Computed values

C12H6F2N2O4Zn (Fdd2, No. 43) by r2SCAN+rVV10 → effective mass of electrons along the crystallographic c axis 5.5 m₀, electron effective mass along the a axis 17 m₀, electron effective mass along the b axis 18 m₀